First-principles data

G0W0@ωB97X-D3(BJ)//ωB97X-D3(BJ) run on gaseous Ir(C5Me5)(CO)2, name: dicarbonyl(pentamethylcyclopentadienyl)iridium (remark: not checked against measurements) finished: binding energy of occupied level 1 (counted from the highest, with levels of like energy grouped) = 6.9 eV, binding energy of occupied level 2 (counted from the highest, with levels of like energy grouped) = 8.0 eV, binding energy of occupied level 3 (counted from the highest, with levels of like energy grouped) = 8.9 eV, binding energy of occupied level 4 (counted from the highest, with levels of like energy grouped) = 9.1 eV, binding energy of occupied level 5 (counted from the highest, with levels of like energy grouped) = 9.7 eV, binding energy of occupied level 6 (counted from the highest, with levels of like energy grouped) = 10.0 eV
DFT (LDA) run on (Al, Nb) co-doped monoclinic HfO2 (P21/c) with 6.25% Al and 6.25% Nb on the cation sites, epitaxially strained to the (001) plane of the polar phase at 0% biaxial strain, in its own lowest-energy orientation, single Hf28Al2Nb2O64 SQS (remark: not checked against measurements) finished: energy relative to the polar Pca21 film = -38.1 meV per formula unit
r2SCAN+rVV10 run on vanadium on Zr's site in free-standing monolayer ZrNCl (β) (remark: not checked against measurements) finished: formation energy when neutral (from bcc V and hcp Zr) = 3.31 eV
PBEsol ΔSCF on r2SCAN+rVV10 geometries run on α-cristobalite SiO2(101) with 4.9 single silanols per nm², surface O atom (bonded to Si, and to Al of the adsorbate; 0.3 Å below the adsorbate-free surface's top heavy atom) beside the adsorbed product of the step O-AlEt2* → O-Al(CH2CH2)* + C2H6 (earlier: AlEt3 monomer binds at O-H and loses Et as C2H6), coverage 0.61 per nm² (remark: its lab check passed, but had no case like this; the product may have lower forms) finished: core-level O 1s binding energy (from the vacuum level of the adsorbate-free surface, calibrated to one measured line) = 536.95 eV, core-level O 1s binding-energy shift (relative to the substrate's own line) = -0.99 eV
DFT-r2SCAN run on InP [F-43m, No. 216], full screw dislocation, b = 1/2⟨110⟩, ξ ∥ ⟨110⟩, most favourable core geometry identified, periodic array of dipoles with cores spaced 20 Å (remark: the same calculation in HSE06 missed its lab check) finished: highest filled level above the bulk valence band (with a bulk gap of 1.03 eV) = 0.31 eV, lowest empty level above the bulk valence band (with a bulk gap of 1.03 eV) = 0.97 eV
optB86b-vdW run on antiparallel-oriented AlSe-on-SnS2 heterobilayer (GaSe-type AlSe), AbC-BaaB, stacking written from the bottom layer up, anion sites capitalized, lattice mismatch fully accommodated by strain (remark: not checked against measurements) finished: valence band maximum relative to the vacuum above = -5.990 eV, conduction band minimum relative to the vacuum above = -5.398 eV
DFT-PBEsol run on lone H ad-atom on W(211) (remark: not checked against measurements) finished: adsorption energy from the free atom (negative if bound) = -3.429 eV
DFT-r2SCAN run on amorphous gallium zinc oxide with an atomic Ga:Zn ratio of 1:5, O atom (bonded to 1 Ga and 3 Zn; 3.81 Å from the defect) at interstitial H (charge -1; as H on metal; nearest metals Zn at 1.6 Å, Zn at 1.8 Å, Zn at 3.0 Å, Zn at 3.0 Å and Zn at 3.2 Å) (remark: not checked against measurements; a learned potential made the glass; usually not the lowest form at this charge; without the cell's charged background, about 0.2 eV higher per unit of positive charge; with the core hole its sign may differ) finished: initial-state O 1s binding-energy shift (relative to its element's mean in the defect-free film) = -0.11 eV, initial-state O 1s binding-energy shift (relative to the same atom without the defect) = -0.16 eV
r2SCAN on HSE06 geometries run on monoclinic HfO2 [P21/c], Nb on Hf's site next to Sn on Hf's site, charge -2, spin 1/2, about C1 symmetry, nucleus: O with 3 Hf at 2.07 to 2.32 Å and 1 Nb at 2.27 Å, 2.27 Å from the atom with the most spin (remark: the sign means little, as η is near 1) finished: quadrupole coupling eQVzz/h of ¹⁷O = -1.24 MHz
RPBE//r2SCAN+rVV10 run on otherwise H-covered Si(001)-2×1 with rebonded SB steps, reaction Br* + H* → HBr(g) (recombinative desorption) at the two atoms of the upper terrace's last dimer (Si-Br and Si-H), 4.73 nm² cell (remark: r2SCAN+rVV10 missed its lab check on barriers; a structure isn't fully relaxed; no saddle was found) finished: activation barrier = 2.53 eV
PBEsol ΔSCF on HSE06 geometries run on a-Al2O3-coated a-InGaZnO4, O atom (bonded to 2 Ga at 1.88 to 1.89 Å and 1 Zn at 1.94 Å; 3.2 Å from the defect's centre; 1.1 Å into the amorphous InGaZnO4 from the interface) at an O vacancy with added S (charge 0; 0.3 Å into the amorphous Al2O3 from the interface) in a stack (remark: atoms' shifts narrowly missed their lab check; one small model of the interface; includes a wider rearrangement of the stack) finished: core-level O 1s binding-energy shift (relative to the mean line inside the amorphous InGaZnO4 without the defect) = -0.54 eV, initial-state part of the O 1s shift (relative to the mean line inside the amorphous InGaZnO4 without the defect) = -0.82 eV, final-state (screening) part of the O 1s shift (relative to the mean line inside the amorphous InGaZnO4 without the defect) = 0.28 eV
RPBE run on Cl diffusion along the Σ19 (331)[1-10] symmetric tilt grain boundary in fcc Cu (remark: the same calculation in r2SCAN missed its lab check) finished: energy of the substitutional Cl above the most stable state of Cl there = 0.00 eV, energy of the pair of substitutional Cl and a vacancy on Cu sites above the most stable state of Cl there = 0.11 eV, energy of the Cl interstitial or interstitialcy above the most stable state of Cl there = 0.60 eV